Computed values

We ran ωB97M-V/SMD//B3LYP-D4 with no outer waters on the triply charged cation [In(C₃H₄N₂)₃(H₂O)₃]³⁺ in water (octahedral, singlet, ligand bound by 3 ring N, protonated at ring N ×3; ligand, in any protonation state: imidazole) and found that its HOMO energy is -9.568 eV, its LUMO energy (may be a diffuse state) is 0.161 eV, its implicit-solvent free energy of solvation is -1496.3 kJ mol⁻¹ and its molecular dipole moment referenced to the center of mass is 10.01 D.
We ran ωB97M-V/SMD//B3LYP-D4 with no outer waters on the aqueous [Ce(CO₃)(H₂O)₇]⁺ ion (capped square antiprismatic, doublet, ligand bound by 2 O; ligand, in any protonation state: carbonate) and found that its HOMO energy is -8.591 eV, its LUMO energy (may be a diffuse state) is 0.295 eV, its implicit-solvent free energy of solvation is -572.5 kJ mol⁻¹ and its molecular dipole moment referenced to the center of mass is 25.17 D.
When [In(C₃H₂O₄)₃]³⁻(aq) (octahedral, singlet, ligand bound by 6 carboxyl O; ligand, in any protonation state: malonate) is calculated with ωB97M-V/SMD//B3LYP-D4 with no outer waters, the HOMO energy is -9.778 eV, the LUMO energy (may be a diffuse state) is 0.692 eV, the implicit-solvent free energy of solvation is -1357.9 kJ mol⁻¹ and the molecular dipole moment referenced to the center of mass is 4.73 D.
When aqueous [WCl2(OH)4]²⁻ (octahedral, triplet) is calculated with ωB97M-V/SMD//B3LYP-D4 with no outer waters, the HOMO energy is -7.013 eV, the LUMO energy (may be a diffuse state) is 0.763 eV, the implicit-solvent free energy of solvation is -826.4 kJ mol⁻¹ and the molecular dipole moment referenced to the center of mass is 3.49 D.